DFT results

Formula; Space group; Method; Magnitude of CQ(V) [MHz]; Frequency of the uppermost V NQR line [MHz]
Na3CrV2Se6; C2/m; r2SCAN; 6.96; 1.36